Calculated properties

We ran rev-vdW-DF2 on an ordered monolayer of the carboxylic acid C9H18O2 (R-COOH → RCOO* + H*, R = octyl, H* on a surface anion) on pristine RuO2(110) (1-molecule cell, 2.55 molecules/nm²) (remark: not checked against measurements; r2SCAN+rVV10's magnetism here may be an artefact) and found that its work function Φ of the uncoated substrate is 5.70 eV. We ran optB88-vdW on rev-vdW-DF2 geometries on an ordered monolayer of the sulfonic acid C4H10O3S (R-SO3H → RSO3* + ½ H2, R = butyl) on adsorbate-free Cu(100) surface (1-molecule cell, 3.94 molecules/nm²) (remark: not checked against measurements; noisy by about 0.05 eV) and found that its work function Φ of the uncoated substrate is 4.82 eV. We ran optB88-vdW on rev-vdW-DF2 geometries on an ordered monolayer of the carboxylic acid C7H5F9O2 (R-COOH → RCOO* + ½ H2, R = 1H,1H,2H,2H-perfluorohexyl) on adsorbate-free Co(0001) surface (1-molecule cell, 3.17 molecules/nm²) (remark: not checked against measurements; noisy by about 0.05 eV) and found that its work function Φ of the uncoated substrate is 5.23 eV. When an ordered monolayer of the alcohol C10H5F17O (R-OH → RO* + ½ H2, R = 1H,1H,2H,2H-perfluorodecyl) on adsorbate-free Al(111) surface (1-molecule cell, 3.63 molecules/nm²) is calculated with BEEF-vdW on rev-vdW-DF2 geometries (remark: not checked against measurements), the work function Φ of the uncoated substrate is 4.28 eV. We ran rev-vdW-DF2 on an ordered monolayer of the carboxylic acid C7H5F9O2 (R-COOH → RCOO* + ½ H2, R = 1H,1H,2H,2H-perfluorohexyl) on adsorbate-free Ta(110) surface (2-molecule cell, 3.72 molecules/nm²) (remark: not checked against measurements) and found that its work function Φ of the uncoated substrate is 4.99 eV. We ran r2SCAN+rVV10 on rev-vdW-DF2 geometries on an ordered monolayer of the carboxylic acid C9H18O2 (R-COOH → RCOO* + ½ H2, R = octyl) on bare CoSi2(111), ending in a Si-Co-Si trilayer (5.47 molecules per nm², 2 per cell) (remark: not checked against measurements) and found that its work function Φ of the uncoated substrate is 5.34 eV. We ran optB88-vdW on rev-vdW-DF2 geometries on an ordered monolayer of the phosphonic acid C12H24F3O3P (R-PO(OH)2 → RPO3H* + ½ H2, R = 12,12,12-trifluorododecyl) on pristine RuAl(110) (2-molecule cell, 3.19 molecules/nm²) (remark: not checked against measurements; r2SCAN+rVV10's magnetism here may be an artefact; noisy by about 0.05 eV) and found that its work function Φ of the uncoated substrate is 4.92 eV.